Calculated properties

CoNi2Ga2Ge in Cmmm, orthorhombic; r²SCAN; density ρ 7.81 g/cm^3; cohesive energy (E_coh) 4.19 eV per atom; DOS at EF 0.408 per eV per atom
Pd16B3 in C2/c, monoclinic; r2SCAN, Reuss's bound at 300 K; r2SCAN Reuss-averaged bulk modulus at 300 K 162.3 GPa